{"formula": "ZnAl2O4 spinel", "sg": "Fd-3m", "case": "Zr substituting for Zn, 1 in 8", "xc": "EV93", "computed widest DOS gap near the Fermi level E_F [eV]": 4.424, "computed gap between the highest occupied and lowest unoccupied levels [eV]": 0.000}
{"formula": "K₂InBiBr₆", "sg": "R3", "xc": "PBE0-1/3", "computed widest DOS gap near the Fermi level E_F [eV]": 3.738, "computed gap between the highest occupied and lowest unoccupied levels [eV]": 3.738}
{"formula": "beta-Si3N4", "sg": "P63/m", "case": "Pt substituting for Si, 1 in 18", "xc": "HISS", "remark": "doubtful", "computed widest DOS gap near the Fermi level E_F [eV]": 2.252, "measured": "undoped Si3N4 (amorphous): band gap = 5.0 eV (approximate value)"}
{"formula": "HgZnTe2", "sg": "P1", "xc": "GW (G0W0 from r2SCAN)", "computed widest DOS gap near the Fermi level E_F [eV]": 0.857, "computed gap between the highest occupied and lowest unoccupied levels [eV]": 0.857}
{"formula": "In₂Al₄P₃As₃", "sg": "P3m1", "xc": "r2SCAN+D3(BJ)-ATM", "computed widest DOS gap near the Fermi level E_F [eV]": 1.313, "computed gap between the highest occupied and lowest unoccupied levels [eV]": 1.313}
{"formula": "Na₁₀SrSn₁₂", "sg": "I4̄3m", "case": "neutral Na on the Sn site, periodic cell with 46 atoms", "xc": "DD-PBE0", "remark": "doubtful", "computed widest DOS gap near the Fermi level E_F [eV]": 0.404, "computed gap between the highest occupied and lowest unoccupied levels [eV]": 0.404}
{"formula": "YSc5InN7", "sg": "Cm", "case": "neutral N vacancy (site 2 of 7), 28-atom cell", "xc": "LDA", "remark": "doubtful", "computed widest DOS gap near the Fermi level E_F [eV]": 0.391}
{"formula": "Mg2SiO4", "sg": "Cmc21", "case": "Zn substituting for Mg (4-fold site), 1 in 12", "xc": "HSE", "computed widest DOS gap near the Fermi level E_F [eV]": 6.254, "computed gap between the highest occupied and lowest unoccupied levels [eV]": 6.254, "measured": "undoped Mg2SiO4 (forsterite, Pnma): band gap = 8.4 eV (single crystal)"}